Calculated properties

When the etch step H2O2(g) → H2O (near the surface, with no covalent bond to it) + O (on its neighbour Si and the site's own Si), with the surface's Si-Si (the named bond) parted (the first reaction of H2O2 near the Si-Si back bond of (*Si)2Si(OH)2; once the site has reacted with 1 H2O) on (2×1) Si(100) with H on every dimer atom, one each (in-plane supercell area: 1.18 nm2) is calculated with rev-vdW-DF2//r2SCAN+rVV10 (remark: not checked against measurements), the binding energy of the reactant on the surface before reaction (negative if bound) is -0.56 eV and the product energy with respect to the separated reactants is -5.41 eV.